Crystal, Symmetry, Case, Theory, Remark, Result, lab value
P3O6F3, R3m, -, HSE06 hybrid DFT, -, "theoretical smallest direct band-gap energy Eg,dir 7.80 eV", -
Co3Si5, I4/m, (132) facet, r2SCAN meta-GGA, -, work function 4.98 eV, -
GdRuO4, Pca2_1, -, r2SCAN meta-GGA, -, maximum altermagnetic spin splitting 0.18 eV; mean altermagnetic spin-splitting energy ⟨ΔE⟩ 0.025 eV; E(lowest non-altermagnetic order) − E(lowest altermagnetic order) 1.4 meV per magnetic atom, -
MgSb2SiTe6, P-1, -, r²SCAN+rVV10, -, V/N 31.5 Å³/atom, -
Li2NiFe2O5, P-1, -, r²SCAN+U, -, maximum local moment m_max 3.97 μ_B; volume magnetization μ0M 1.28 T; energy of the lowest non-ferromagnetic order relative to the ferromagnetic state -44 meV per magnetic atom, -
Sr2CaSi2O7, P-42_1m, (201) facet, r2SCAN meta-GGA, -, surface energy 0.97 J m-2, -
rubidium chloride, Pm-3m, -, AFQMC on cohesion (against r²SCAN+rVV10), -, AFQMC correction to the cohesive energy -0.02 eV/atom, -
V2AgAl, P4/nmm, -, r2SCAN meta-GGA, -, V/N 15.1 Å³/atom, -
tungsten carbide, Fm-3m, -, r2SCAN meta-GGA, -, E_f 0.32 eV/atom, "WC (simple hexagonal, P-6m2): formation enthalpy = -37.5 kJ/mol (298 K)"
Ba2Al2Se5, C2/c, -, "PET-MAD, harmonic, on a structure that the potential relaxed and DFT didn't", -, "minimum optical mode frequency at Γ from a machine-learning force field (MLFF, imaginary modes negative) 24 cm-1; highest Γ-point phonon frequency without LO-TO splitting (machine-learning potential) 420 cm-1; MLIP-predicted frequency of the softest cell-doubling mode (negative for an unstable mode) 9 cm-1; largest imaginary phonon frequency from a machine-learning potential (given as negative, 0 if none) 0 cm-1; upper limit of the phonon spectrum predicted by an ML potential 429 cm-1; ⟨ωph⟩ (ML potential) 159 cm-1", -
LiMg8Mn2ScV3O15, P1, -, r²SCAN+U, the magnetic order is undecided, maximum local moment m_max 4.20 μ_B; volume magnetization μ0M 0.12 T; energy of the lowest non-ferromagnetic order relative to the ferromagnetic state -165 meV per magnetic atom, -
NaCrP2S6, P2_1/c, (100) facet, r2SCAN meta-GGA, -, E_vac − E_VBM 6.49 eV, -